Computed values

compound	symmetry	system	functional	remark	result
HfSnSe2Te2	-	2D form, biaxially strained in plane by -1.5%	DFT-r2SCAN	doubtful	work function 5.4 eV
ordered Ge0.875Sn0.125	P3m1, No. 156	(0001) biaxial strain, ε = +1%	DFT-PBEsol	-	E_strained − E_unstrained 1.889 meV/atom; mean biaxial stress (tension positive) 1.330 GPa